Q: What does vdW-DF-cx give for a (1 1 0)-oriented tetragonal MnFePtNi3 surface (space group P4mm) (7.4 Å thick)?
A: The magnetic moment is 1.41 μB per atom.

Task: estimate the r²SCAN result for Ta substituting for In in zinc-blende InSb (space group F-43m) (1 in 16).
Answer: lattice parameter a 6.544 Å, mean dopant-site bond length (CN = 4) 2.742 Å and volumetric strain based on volume per atom -0.582 %